half-Heusler LiZnAs, at 3 GPa by DFT-PBEsol => volume per atom 16.2 Å³/atom
monoclinic ZnGePSb (Cm) by DFT-HSE06 => volume per atom 24.4 Å³/atom
ScZrRuCo (P4mm), +2.4% biaxial strain in the (100) plane by DFT-PBEsol => volume per atom 16.3 Å³/atom
tetragonal CaTaIr (P4/nmm) by SOGGA11 => volume per atom 24.6 Å³/atom
orthorhombic LuCuOS (Cmme) by DFT-HSE06 => volume per atom 15.8 Å³/atom
Zn5S4Se (R3m) by DFT-r2SCAN => volume per atom 20.2 Å³/atom
monoclinic La$_{6}$N$_{2}$Se$_{3}$S (C2) by HSEsol => volume per atom 23.6 Å³/atom
LaAg2GeSi (I4mm), +2.4% biaxial strain in the (001) plane by DFT-PBEsol => volume per atom 20.1 Å³/atom
trigonal Ge$_{3}$Si (P3m1) by AM05 => volume per atom 22.3 Å³/atom
tetragonal Cs$_{4}$TlCl$_{5}$ (I4), -1.2% uniaxial strain along [100] by SevenNet-l3i5+D3(BJ) (machine-learned potential) => volume per atom 39.9 Å³/atom
orthorhombic Sc$_{2}$PdCuAl$_{4}$ (Amm2) by DFT-PBEsol => volume per atom 16.5 Å³/atom
Ca2PtAuP2 (Amm2) by HSEsol => volume per atom 19.9 Å³/atom